Compound  System  Method  Remark  log10 of the rate constant from the adsorbed state in s⁻¹ at 250 °C
amorphous SiO2 with 4.1 OH per nm²  reaction Ru(acac)2(CO)2 → Ru(acac)2(CO)* + CO (Ru(acac)2(CO)2 = bis(acetylacetonato)dicarbonylruthenium) at a full inhibitor layer of (dimethylamino)trimethylsilane (bound by SiMe3(NMe2) + H* → SiC3H9* + C2H7N; 2.8 per nm²), less one molecule per cell,, 1.45 nm² cell, gas at 10 Pa  transition-state theory on optB88-vdW//r²SCAN+rVV10  not checked against measurements; an unconfirmed saddle; crowded by its periodic images; one patch of a glass that a learned potential made; the slab has a lower form; with estimated vibrations  -7.5